{"compound": "a-Si3N4 with 4.3 F/nm² and 4.3 NH/nm²", "system": "reaction Mo(CO)6 → Mo(CO)5* + CO, 1.16 nm² periodic slab, gas held at 10 Pa", "method": "transition-state theory on ωB97M-V//r2SCAN+rVV10", "remark": "not checked against measurements; its edge-sharing tetrahedra may be unusually reactive; one patch of a glass that a learned potential made; the slab has a lower form", "activation energy from the local Arrhenius slope for gaseous product desorption at 250 °C [eV]": 0.16, "log10(k_des/s⁻¹) of the gaseous product at 250 °C": 12.9}
{"compound": "a-SiO2 with an OH site density of 4.1 sites/nm²", "system": "reaction O-H* + Hf(OiPr)4 → O-Hf(OiPr)3* + iPrOH (Hf(OiPr)4 = tetraisopropoxohafnium) at a full inhibitor layer of acetic acid (bound by AcOH + OH* → C2H3O2* + H2O; 3.4 per nm²), less one molecule per cell,, 1.45 nm² periodic slab, gas held at 10 Pa", "method": "transition-state theory on optB88-vdW//r2SCAN+rVV10", "remark": "not checked against measurements; one patch of a glass that a learned potential made; the separated products may be too high; the slab has a lower form; with estimated vibrations", "activation energy from the local Arrhenius slope for gaseous product desorption at 250 °C [eV]": 0.88, "log10(k_des/s⁻¹) of the gaseous product at 250 °C": 9.1}
{"compound": "a-Al2O3 with an OH site density of 7.2 sites/nm²", "system": "reaction O-H* + Ru(EtCp)(dmpd) → O-Ru(EtCp)* + Hdmpd (Ru(EtCp)(dmpd) = (2,4-dimethylpentadienyl)(ethylcyclopentadienyl)ruthenium), 1.11 nm² periodic slab, gas held at 10 Pa", "method": "transition-state theory on optB88-vdW//r2SCAN+rVV10", "remark": "not checked against measurements; one patch of a glass that a learned potential made; the slab has a lower form", "activation energy from the local Arrhenius slope for gaseous product desorption at 250 °C [eV]": 1.03, "log10(k_des/s⁻¹) of the gaseous product at 250 °C": 10.4}
{"compound": "a-HfO2 with an OH site density of 6.7 sites/nm²", "system": "reaction O-H* + RuCpEt(CO)2 → O-RuEt(CO)2* + CpH (RuCpEt(CO)2 = dicarbonyl(cyclopentadienyl)(ethyl)ruthenium), 1.19 nm² periodic slab, gas held at 10 Pa", "method": "transition-state theory on optB88-vdW//r2SCAN+rVV10", "remark": "not checked against measurements; one patch of a glass that a learned potential made", "activation energy from the local Arrhenius slope for gaseous product desorption at 250 °C [eV]": 0.58, "log10(k_des/s⁻¹) of the gaseous product at 250 °C": 11.7}